First-principles data

| Formula | Space group | System | Functional | Remark | Result | observed |
|---|---|---|---|---|---|---|
| La1 Mg2 Pt2 | I4/mmm | (100) slab, 10.2 Å thick | DFT-PBEsol | - | surface energy 1.2 J/m² | - |
| ordered Sr2CaSn0.5Ge0.5Te4 | C2/m | - | DFT-HSE06 | - | theoretical band gap 2.2 eV | - |
| As2 Ni1 Sr1 | Cmcm | - | DFT-PBEsol | - | volume 19 Å³ per atom | - |
| Cu3 Mg2 Ni1 | R-3m | neutral Mg vacancy defect, 24-atom host supercell | DFT-PBEsol | - | density of states within about 0.4 eV of the Fermi level 0.429 states/eV per atom | - |
| Ba4GeP | Fddd | neutral P vacancy, 24-atom cell, from the pure elements | DFT-PBEsol | - | defect formation energy 3.1 eV | - |
| Ni1 Ru1 Sc1 Si2 | I-4m2 | (100) slab, 11.5 Å thick | SevenNet-0 (machine-learned potential) | - | surface energy 1.6 J/m² | - |
| SrNiSi2 | R3m | (11-20) surface, 5.8 Å film | DFT-r2SCAN | - | surface energy 0.9 J/m² | - |
| ordered Ag6Si0.5Ge0.5SO8 | I-4m2 | - | DFT-PBEsol | - | energy of mixing from Ag6SiSO8 and Ag6GeSO8 in the I41/amd structure -0.018 meV/atom | - |
| Ir3 Si1 | I4/mcm | - | DFT-r2SCAN | - | lattice constant a 5.244 Å; lattice constant c 7.978 Å | a = 5.222, c = 7.934 Å (SeTl type) |
| Cr1 Mo1 | Cmmm | (010) slab, 12.8 Å thick | TASK | - | density of states within about 0.2 eV of the Fermi level 0.696 states/eV per atom | - |
| Ni2 Pt1 W1 | I-4m2 | - | MACE-MPA-0 (machine-learned potential) | - | lowest optical phonon at the zone centre (negative if imaginary) 137.9 cm⁻¹ | - |
| In1 Pd14 Sb1 | P4/mmm | neutral Pd vacancy defect (site 2 of 5), 32-atom host supercell | DFT-HSE06 | - | density of states within about 0.4 eV of the Fermi level 0.726 states/eV per atom | - |
| K2UF6 (potassium hexafluorouranate(IV)) | P-62m | (10-10) slab, 11.3 Å thick | HISS | doubtful: it includes the strain energy of another functional's geometry | surface energy 0.3 J/m² | - |
| ordered Rb0.5K1.5AuSb | Pm | neutral Sb vacancy defect (10-fold site), 32-atom host supercell | DFT-HSE06 | doubtful: the moment doesn't fit the electron count, so bands are partly filled on this k-mesh | theoretical widest gap near the Fermi level 0.968 eV; theoretical gap between filled and empty levels 0.000 eV; net spin moment of the cell 0.753 μB; largest spin moment on one atom 0.026 μB | - |
| Ag2 Pd5 Te1 | I4mm | I substituting for Te, 1 out of 4 | DFT-PBEsol | - | density of states within about 0.4 eV of the Fermi level 0.510 states/eV per atom | - |
| BeZn2Te3 | Imm2 | (100) surface, 6.3 Å film | HSE12 | - | theoretical band gap 2.5 eV | - |